Calculated properties

* hexagonal BaFeO<sub>3</sub>: LDA density of electronic states g(E) within roughly 0.4 eV on either side of the Fermi level 0.255 states/eV per atom, degree of spin polarisation around E<sub>F</sub> -58.98 %, highest spin magnetic moment among all atomic sites 3.527 μ_B
* Cr<sub>2</sub>MoVO<sub>6</sub> (space group R3, No. 146): PBEsol density of electronic states g(E) within roughly 0.4 eV on either side of the Fermi level 0.365 states/eV per atom, degree of spin polarisation around E<sub>F</sub> -75.56 %, highest spin magnetic moment among all atomic sites 1.803 μ_B
* NiAl3 (space group Pnma), Fe substituting for Al (3-fold site), 4.17% Fe: HSE03 density of electronic states g(E) within roughly 0.4 eV on either side of the Fermi level 0.273 states/eV per atom, degree of spin polarisation around E<sub>F</sub> -1.55 %, net μ<sub>spin</sub> per cell 2.825 μ_B, highest spin magnetic moment among all atomic sites 2.897 μ_B
* Ti<sub>2</sub>VMo<sub>2</sub> (space group R-3m, No. 166): BLYP density of electronic states g(E) within roughly 0.4 eV on either side of the Fermi level 1.249 states/eV per atom
* RuNi<sub>4</sub>Al<sub>5</sub> (space group P4/mmm, No. 123), substitutional Cd impurity at the Al site (site 3 of 3), substitution level 1/20: r2SCAN+SOC density of electronic states g(E) within roughly 0.4 eV on either side of the Fermi level 0.447 states/eV per atom
* nickel aluminum oxide (NiAl<sub>2</sub>O<sub>4</sub>) (space group I4<sub>1</sub>/amd, No. 141), substitutional Be impurity at the Ni site, substitution level 1/4: PBEsol density of electronic states g(E) within roughly 0.4 eV on either side of the Fermi level 0.321 states/eV per atom, degree of spin polarisation around E<sub>F</sub> -99.96 %, net μ<sub>spin</sub> per cell 6 μ_B, highest spin magnetic moment among all atomic sites 1.550 μ_B
* spinel Mg<sub>2</sub>VO<sub>4</sub>: HSE06 density of electronic states g(E) within roughly 0.4 eV on either side of the Fermi level 0.000 states/eV per atom, highest spin magnetic moment among all atomic sites 0.815 μ_B
* ScCr2Pd9 (space group P4/mmm), neutral Pd vacancy (site 3 of 4), 48-atom cell: mTASK (remark: not the ground state) density of electronic states g(E) within roughly 0.4 eV on either side of the Fermi level 0.881 states/eV per atom, degree of spin polarisation around E<sub>F</sub> 39.74 %, highest spin magnetic moment among all atomic sites 3.955 μ_B
* Ru<sub>6</sub>RhAl<sub>7</sub> (space group P4/mmm, No. 123), substitutional Mn impurity at the Ru site (site 3 of 3), with 8.33% manganese: r²SCAN density of electronic states g(E) within roughly 0.4 eV on either side of the Fermi level 0.580 states/eV per atom, degree of spin polarisation around E<sub>F</sub> -4.29 %, net μ<sub>spin</sub> per cell 3.532 μ_B, highest spin magnetic moment among all atomic sites 3.421 μ_B
* Sc<sub>2</sub>RhGa<sub>3</sub> (space group P6<sub>3</sub>/mmc, No. 194): PBEsol (remark: doubtful: the average over energy may be far from the value at the Fermi level itself, and can even change the other way) density of electronic states g(E) within roughly 0.4 eV on either side of the Fermi level 0.656 states/eV per atom
* Pd<sub>2</sub>B (space group Pnnm, No. 58): HSEsol density of electronic states g(E) within roughly 0.4 eV on either side of the Fermi level 0.207 states/eV per atom
* Y<sub>2</sub>Pt<sub>3</sub>CuGe<sub>4</sub> (space group P-4m2, No. 115): mBEEF density of electronic states g(E) within roughly 0.4 eV on either side of the Fermi level 0.406 states/eV per atom